When amorphous 5:1:6 indium-gallium-zinc oxide (undefected) is calculated with HSE06 on r2SCAN geometries (remark: such values missed their lab check; a learned potential made the glass), the ¹⁷O C_Q magnitude averaged over sites and over 7 quenched models is 3.09 MHz, the ¹⁷O NMR quadrupolar coupling C_Q (mean absolute value, minimum over 7 melt-quench models) is 2.79 MHz, the average absolute oxygen-17 quadrupole coupling constant C_Q (largest of 7 quenched samples) is 3.22 MHz, the 1σ spread of the average magnitude of the ¹⁷O nuclear quadrupole coupling constant (C_Q) over 7 quenched structures is 0.15 MHz, the average absolute ⁶⁷Zn quadrupole coupling constant C_Q over 7 quenched models is 21.2 MHz and the mean size of the quadrupole coupling C_Q of ⁶⁷Zn, lowest of 7 quenched samples is 20.6 MHz.
We ran HSE06 on r2SCAN geometries on the 102 O atoms in amorphous 4:1:1 indium-gallium-zinc oxide (pristine, quenched model 7) (remark: such values missed their lab check; a learned potential made the glass) and found that its mean absolute ¹⁷O NQCC (C_Q) over all O nuclei is 3.76 MHz, its ⟨abs(C_Q)⟩ of ¹⁷O over the 45 sites with 3 metal–O bonds each is 5.01 MHz and its ⟨abs(C_Q)⟩ of ¹⁷O over the 57 sites with 4 metal–O bonds each is 2.77 MHz.
We ran r²SCAN on the 96 O atoms in a-Ga-Zn-O (cation ratio Ga:Zn = 2:1) (pristine, quenched model 6) (remark: such values missed their lab check; a learned potential made the glass) and found that its mean absolute ¹⁷O NQCC (C_Q) over all O nuclei is 4.81 MHz, its ⟨abs(C_Q)⟩ of ¹⁷O over the 80 sites with 3 metal–O bonds each is 5.17 MHz and its ⟨abs(C_Q)⟩ of ¹⁷O over the 14 sites with 4 metal–O bonds each is 2.79 MHz.